Simulation summary

We ran scalar-relativistic ωB97M-V on an isolated pair of neutral S and Os atoms (lowest electronic state found, relative to the separate atoms) (remark: not checked against measurements) and found that its V(r = 0.7 Å) is 546.6 eV, its V(r = 0.8 Å) is 331.9 eV and its V(r = 0.9 Å) is 202.7 eV.